Formula	Space group	System	Functional	Result
NiCo2Pd	P3m1	-	GGA-PBEsol	Voigt-Reuss-Hill Poisson ratio ν_VRH 0.311; polycrystalline longitudinal sound velocity 5.891 km s⁻¹; polycrystalline transverse sound velocity 3.082 km s⁻¹; elastic-constant Debye temperature T_D 453.0 K
C6H18SSi2	C2/c	at 4 GPa	HSE06+D3	longest H bond length in the first coordination shell 1.089 Å; volumetric change -20.28 %